r2SCAN predicts that tungsten mononitride (No. 221) has an averaged W self-IFC of 271 N/m and an averaged N self-IFC of 296 N/m. r2SCAN gives Y$_{3}$AlS$_{6}$ (No. 36) a maximum thickness-shear electromechanical coupling coefficient k² of 0.2 %, a maximum effective transverse piezoelectric stress constant of a clamped thin film of 0.22 C/m2 and a max. energy harvesting FoM of 0.45 GPa. r2SCAN gives SrAc2H4S2 (I4/mmm) (at 600 K) a phonon frequency below which 50% of the heat is carried of 57 cm-1 and a phonon frequency below which 90% of the heat is carried of 113 cm-1. HSE06 with spin–orbit coupling predicts that holes in the valence band of high-temperature monoclinic bismuth(III) phosphate has a max. power factor/τ (T = 300 K) of 10 ×10¹⁰ W/(m K² s), a max. power factor/τ (T = 600 K) of 35 ×10¹⁰ W/(m K² s) and a max. power factor/τ (T = 900 K) of 64 ×10¹⁰ W/(m K² s).